First-principles data

Crystal; Space group; Case; Method; Electron effective mass m* [m_e]
tetragonal scheelite BiVO4; I41/a; -1% uniaxial strain along [001]; GGA-PBEsol; 1.05
LuGe₃O₆H₃; R3m; -; r2SCAN meta-GGA; 0.87